First-principles data

rSCAN gives BaSrMn2O6 (No. 187) a maximum site-projected spin moment of 2.791 Bohr magnetons.
PBE+U predicts that KCr2F7 (No. 65) has a maximum site-projected spin moment of 2.900 Bohr magnetons.